Computed values

r²SCAN+rVV10 gives the reaction [C2H5S]* + Ru(EtCp)2 → EtCp* + [C2H5S]Ru(EtCp) (Ru(EtCp)2 = bis(ethylcyclopentadienyl)ruthenium) at a full inhibitor layer of diethyl disulfide (bound by Et2S2 → 2 C2H5S*; 2.8 per nm²), less one molecule per cell, on bare TiN(100) (1.78 nm² cell) (remark: not checked against measurements) an E(separated products) − E(separated reactants) of 2.08 eV.

r²SCAN+rVV10 gives bis(cyclopentadienyl)ruthenium adsorbed on 2×1 reconstruction of the Si0.5Ge0.5 (100) surface terminated with one hydrogen per dimerized atom (supercell area of 1.22 nm²) (remark: not checked against measurements; one random arrangement of the alloy) an energy change on adsorption of the intact molecule (negative if bound) of -0.58 eV.

optB88-vdW//r²SCAN+rVV10 predicts that the reaction O-H* + HfCl4 → O-HfCl3* + HCl at a full inhibitor layer of 1,2,4-triazole (bound by triazole + OH* → C2H2N3* + H2O; 4.2 per nm²), less one molecule per cell, on amorphous HfO2 with 6.7 OH per nm² (1.19 nm² cell) (remark: not checked against measurements; one patch of a glass that a learned potential made; other bonds change too) has an E(separated products) − E(separated reactants) of -0.61 eV.

transition-state theory on optB88-vdW//r²SCAN+rVV10 gives the reaction [C6H5FN]* + MoCl5 → Cl* + [C6H5FN]MoCl4* at a full inhibitor layer of FC6H4NH2 (bound by FC6H4NH2 → C6H5NF* + ½ H2; 2.7 per nm²) on clean (110) facet of W (1.48 nm² surface unit cell, gas-phase pressure of 10 Pa) (remark: not checked against measurements; each molecule is taken to wait as the bound ion; from a constrained structure, not a true saddle; with estimated vibrations) a decadic logarithm of the reverse reaction rate constant, k in s⁻¹, at 400 °C of 3.8.

transition-state theory on HSE06-D3(BJ)//r²SCAN+rVV10 predicts that the reaction [C4H8O]H* + MoCl5 → [C4H8O]MoCl4* + HCl at a full inhibitor layer of butanal (bound by butanal + H* → C4H9O*; 3.0 per nm²), less one molecule per cell, on hydroxylated m-ZrO2(-111), bridging OH coverage 4.5 nm⁻² (1.33 nm² surface unit cell, gas-phase pressure of 10 Pa) (remark: not checked against measurements; other bonds change too; with estimated vibrations) has a log10 of the net turnover frequency in s⁻¹ at 250 °C, neglecting competing reactions of 4.1, a log10 of the net turnover frequency in s⁻¹ at 400 °C, neglecting competing reactions of 4.1 and a log10 of the net turnover frequency in s⁻¹ at 550 °C, neglecting competing reactions of 4.0.

transition-state theory on optB88-vdW//r²SCAN+rVV10 gives RuO4 adsorbed on a full inhibitor layer of butyltrihydroxysilane (bound by Si(nBu)(OH)3 → SiC4H11O3* + ½ H2; 5.4 per nm²), less one molecule per cell, on clean (111) facet of Cu (1.48 nm² surface unit cell, gas-phase pressure of 10 Pa) (remark: not checked against measurements; it binds more strongly between the inhibitors; the reference layer relaxed to a lower form; with estimated vibrations) a log10 of the fractional coverage of physisorbed or chemisorbed intact molecules in equilibrium with the gas at 250 °C, not counting reactions of -2.7.

optB88-vdW//r²SCAN+rVV10 predicts that the reaction [C8H18O3P]H* + Ru(EtCp)2 → [C8H18O3P]Ru(EtCp)* + EtCpH (Ru(EtCp)2 = bis(ethylcyclopentadienyl)ruthenium) at a full inhibitor layer of octylphosphonic acid (bound by OctPO3H2 → PC8H18O3* + ½ H2; 5.7 per nm²), less one molecule per cell, on clean (0001) facet of Ru (supercell area of 1.57 nm²) (remark: not checked against measurements; a higher saddle may lie on the way; an inhibitor lifts off the surface, over an unknown barrier; an unconfirmed saddle; the reference layer relaxed to a lower form) has a transition-state level, with the zero of energy at the separated reactants of 2.58 eV and a surface reaction barrier starting from the adsorbed state of 3.52 eV.

r²SCAN+rVV10 gives H2 adsorbed on a-Ta2O5 with 4.7 OH nm⁻², bearing O-Ru(C5H5)* from O-H* + RuCp2 → O-Ru(C5H5)* + CpH (supercell area of 1.27 nm²) (remark: a bond of the adsorbed molecule is much longer than in the gas; one patch of a glass that a learned potential made; the reference surface relaxed to a lower form; the slab has a lower form) a dipole moment change per cell upon adsorption (positive end outward = positive) of 0.07 e Å, a ΔZPE for adsorption of 0.14 eV and an entropy change upon adsorption within the harmonic approximation, T = 250 °C, p = 1 bar of -124 J/(mol K).

transition-state theory on rev-vdW-DF2//r²SCAN+rVV10 gives the reaction O-[C5H10F3Si]* + Ru(EtCp)2 → O-Ru(EtCp)* + [C5H10F3Si]EtCp (Ru(EtCp)2 = bis(ethylcyclopentadienyl)ruthenium) at a full inhibitor layer of (dimethylamino)dimethyl(3,3,3-trifluoropropyl)silane (bound by SiMe2(C2H4CF3)(NMe2) + H* → SiC5H10F3* + C2H7N; 2.1 per nm²) on OH-terminated amorphous SiO2 (4.1 OH nm⁻²) (1.45 nm² surface unit cell, gas-phase pressure of 10 Pa) (remark: not checked against measurements; a higher saddle may lie on the way; one patch of a glass that a learned potential made; the slab has a lower form; with estimated vibrations) a log10 of the net turnover frequency in s⁻¹ at 150 °C, neglecting competing reactions of -38.4, a log10 of the net turnover frequency in s⁻¹ at 250 °C, neglecting competing reactions of -30.8 and a log10 of the net turnover frequency in s⁻¹ at 350 °C, neglecting competing reactions of -26.3.

transition-state theory on HSE06-D3(BJ)//r²SCAN+rVV10 predicts that the reaction N-H* + Ru(EtCp)2 → N-Ru(EtCp)* + EtCpH (Ru(EtCp)2 = bis(ethylcyclopentadienyl)ruthenium) on β-Si3N4(0001) with a mixed termination of Si-H at 6.0 nm⁻² and NH at 6.0 nm⁻² (1.50 nm² surface unit cell, gas-phase pressure of 10 Pa) (remark: r2SCAN+rVV10 missed its lab check on sticking probabilities; with estimated vibrations) has a decadic logarithm of the rate coefficient in s⁻¹ for reaction out of the adsorbed state at 250 °C of -18.4.

transition-state theory on rev-vdW-DF2//r²SCAN+rVV10 gives the reaction Mo(cht)(CO)3 → MoC10H8O3* (in which its C bonds to the surface's N; Mo(cht)(CO)3 = tricarbonyl(cycloheptatriene)molybdenum) on uncovered cubic TaN(100) in a distorted form (1.54 nm² surface unit cell, gas-phase pressure of 10 Pa) (remark: this method missed its lab check on sticking probabilities; a structure isn't fully relaxed; its electronic state is in doubt; the adsorbed molecule has a nearly broken bond; the ideal slab's distortion is peculiar to this cell; the product can fall back, so it assumes a further step that takes 1 s; with estimated vibrations) a log10 of the net turnover frequency in s⁻¹ at 150 °C, neglecting competing reactions of -5.1, a log10 of the net turnover frequency in s⁻¹ at 250 °C, neglecting competing reactions of -2.1, a log10 of the net turnover frequency in s⁻¹ at 350 °C, neglecting competing reactions of -1.6 and a log10 of the net turnover frequency in s⁻¹ at 450 °C, neglecting competing reactions of -1.4.

r²SCAN+rVV10 predicts that tetrakis(tert-butoxo)hafnium adsorbed on bare amorphous Al2O3 (1.11 nm² cell) (remark: crowded by its periodic images; one patch of a glass that a learned potential made) has a dipole moment change per cell upon adsorption (positive end outward = positive) of 0.80 e Å, a ΔZPE for adsorption of 0.13 eV and an entropy change upon adsorption within the harmonic approximation, T = 250 °C, p = 1 bar of -296 J/(mol K).